r2SCAN+rVV10 gives LiInSeS in F-43m a volumetric mass density of 4.87 g/cm3, a ΔE vs. competing phases of 29 meV per atom and an atomization energy per atom of 3.56 eV per atom.
When Pr4As3 (I-43d) is measured, the density is 7.196 g/cm³ (anti-Th3P4 type, X-ray diffraction). r2SCAN+rVV10 predicts that Pr4As3 in I-43d has a volumetric mass density of 7.04 g/cm3, a ΔE vs. competing phases of 33 meV per atom and a density of states at the Fermi level of 0.96 per eV per atom.
GGA-PBEsol gives PdZr₂Hf in #63 a volumetric mass density of 9.63 g/cm3 and a density of states at the Fermi level of 0.96 per eV per atom.
r2SCAN+rVV10 gives AlCo₂Ge₂ in #164 a volumetric mass density of 7.34 g/cm3, an atomization energy per atom of 4.56 eV per atom and a density of states at the Fermi level of 0.35 per eV per atom.
r²SCAN predicts that Zr₅N₄ in #87 has a volumetric mass density of 7.02 g/cm3, a ΔE vs. competing phases of 5 meV per atom, an atomization energy per atom of 7.04 eV per atom and a density of states at the Fermi level of 0.51 per eV per atom.
r²SCAN predicts that ZnCuLuAs₂ in #156 has a volumetric mass density of 8.00 g/cm3, a ΔE vs. competing phases of 25 meV per atom and an atomization energy per atom of 3.83 eV per atom.
Experimentally, GaP (cubic -43m, F-43m) has a density of 4130 kg/m³. Experimentally, GaP (zincblende, F-43m) has a cohesive energy of 174 kcal/mol. r²SCAN gives 6H-GaP in P63mc a volumetric mass density of 4.13 g/cm3, a ΔE vs. competing phases of -456 meV per atom and an atomization energy per atom of 3.64 eV per atom.
r²SCAN predicts that Mg₂CaP₂ in #194 has a volumetric mass density of 2.30 g/cm3, a ΔE vs. competing phases of 57 meV per atom and an atomization energy per atom of 3.55 eV per atom.
r²SCAN gives Zr₇Li₂S₉ in #187 a volumetric mass density of 4.89 g/cm3, an atomization energy per atom of 5.66 eV per atom and a density of states at the Fermi level of 0.235 per eV per atom.
r2SCAN+rVV10 predicts that Nb₂Li₆O₇ in #2 has a volumetric mass density of 3.86 g/cm3, a ΔE vs. competing phases of 72 meV per atom and an atomization energy per atom of 5.33 eV per atom.
r2SCAN+U gives VCrRbO₃F₃ in #11 a volumetric mass density of 3.90 g/cm3 and a ΔE vs. competing phases of 7 meV per atom.
Measurements on InN (P63mc) find a density of 6.89 g/cm³ (298 K, Archimedean displacement) and a cohesive energy of 3.86 eV per atom (heats of formation). r²SCAN predicts that InN (indium mononitride) in #160 has a volumetric mass density of 6.85 g/cm3, a ΔE vs. competing phases of 8 meV per atom, an atomization energy per atom of 3.69 eV per atom and a density of states at the Fermi level of 0.00 per eV per atom.
As measured, ZnTe (F-43m) has a density of 5.7 g/cm³ (300 K) and a cohesive energy of 2.25 eV per atom (298 K). r2SCAN+rVV10 predicts that ZnTe (zinc telluride) in #63 has a volumetric mass density of 6.60 g/cm3, a ΔE vs. competing phases of 271 meV per atom, an atomization energy per atom of 2.36 eV per atom and a density of states at the Fermi level of 0.26 per eV per atom.
r2SCAN+U predicts that VTl₂O₃ in #11 has a volumetric mass density of 7.21 g/cm3 and a ΔE vs. competing phases of 46 meV per atom.
r²SCAN gives Al₂₂Mn₃C₁₄ in #13 a volumetric mass density of 3.29 g/cm3, a ΔE vs. competing phases of 44 meV per atom, an atomization energy per atom of 5.20 eV per atom and a density of states at the Fermi level of 0.10 per eV per atom.
In experiments on V4O9 (Pnma), the density is 3.77 g/cm³ (orthorhombic, X-ray density). r²SCAN gives V₄O₉ in #62 a volumetric mass density of 3.85 g/cm3, a ΔE vs. competing phases of 7 meV per atom, an atomization energy per atom of 5.96 eV per atom and a density of states at the Fermi level of 0.11 per eV per atom.
r²SCAN gives NbZn2Ga in P4/mmm a volumetric mass density of 8.14 g/cm3, a ΔE vs. competing phases of -24 meV per atom, an atomization energy per atom of 3.37 eV per atom and a density of states at the Fermi level of 0.20 per eV per atom.
r2SCAN+rVV10 gives Hf₂Si₃ in #119 a volumetric mass density of 8.96 g/cm3, a ΔE vs. competing phases of 4 meV per atom, an atomization energy per atom of 6.27 eV per atom and a density of states at the Fermi level of 0.27 per eV per atom.
r²SCAN gives Zr4O7F in P-43m a volumetric mass density of 6.12 g/cm3, a ΔE vs. competing phases of 140 meV per atom, an atomization energy per atom of 7.19 eV per atom and a density of states at the Fermi level of 0.66 per eV per atom.
r2SCAN+rVV10 predicts that Ga₂InN₃ in #9 has a volumetric mass density of 6.53 g/cm3, a ΔE vs. competing phases of 36 meV per atom and an atomization energy per atom of 4.34 eV per atom.
In the lab, Sc2S3 (Fddd) shows a cohesive energy of 5.71 eV per atom (heats of formation). In the lab, Sc2S3 (orthorhombic, Fddd) shows a density of 2.91 g/cm³ (298 K). r²SCAN gives Sc2S3 in Immm a volumetric mass density of 2.86 g/cm3, a ΔE vs. competing phases of 16 meV per atom and an atomization energy per atom of 5.57 eV per atom.
r2SCAN+rVV10 gives Sn₄P₃H in #166 a volumetric mass density of 5.90 g/cm3, a ΔE vs. competing phases of 161 meV per atom, an atomization energy per atom of 3.24 eV per atom and a density of states at the Fermi level of 0.37 per eV per atom.
r²SCAN predicts that SnNiLi₂ in #216 has a volumetric mass density of 5.53 g/cm3, a ΔE vs. competing phases of 17 meV per atom, an atomization energy per atom of 3.09 eV per atom and a density of states at the Fermi level of 0.42 per eV per atom.
LAK predicts that CaSiP₂ in #122 has a volumetric mass density of 2.42 g/cm3 and a ΔE vs. competing phases of 25 meV per atom.
In experiments on BaSi2 (P-3m1), the density is 4.26 g/cm³ (high-pressure form, EuGe2 type). optB86b-vdW predicts that trigonal BaSi2 in P-3m1 has a volumetric mass density of 4.26 g/cm3, a ΔE vs. competing phases of -10 meV per atom and a density of states at the Fermi level of 0.30 per eV per atom.
r²SCAN gives Y₂O₇Te₂ in #138 a volumetric mass density of 5.78 g/cm3, a ΔE vs. competing phases of 11 meV per atom and an atomization energy per atom of 5.40 eV per atom.
r²SCAN gives Sn₂Pb₂Sb₂Te in #166 a volumetric mass density of 7.56 g/cm3, a ΔE vs. competing phases of 22 meV per atom and a density of states at the Fermi level of 0.14 per eV per atom.
r²SCAN predicts that Lu₂SrH₄O₂ in #164 has a volumetric mass density of 6.82 g/cm3, a ΔE vs. competing phases of 68 meV per atom and an atomization energy per atom of 4.63 eV per atom.
r²SCAN predicts that ScCa₂N₂ in #164 has a volumetric mass density of 2.84 g/cm3, a ΔE vs. competing phases of 85 meV per atom, an atomization energy per atom of 4.88 eV per atom and a density of states at the Fermi level of 0.13 per eV per atom.
optB86b-vdW gives Co₅V₃TiScLi₃Ge₅ in #8 a volumetric mass density of 6.67 g/cm3 and a ΔE vs. competing phases of 22 meV per atom.
r²SCAN gives V₅Ge₃ in #193 a volumetric mass density of 6.85 g/cm3, a ΔE vs. competing phases of 39 meV per atom, an atomization energy per atom of 4.76 eV per atom and a density of states at the Fermi level of 0.69 per eV per atom.
r²SCAN gives AlBe₂ in #194 a volumetric mass density of 2.41 g/cm3, a ΔE vs. competing phases of 59 meV per atom, an atomization energy per atom of 3.67 eV per atom and a density of states at the Fermi level of 0.31 per eV per atom.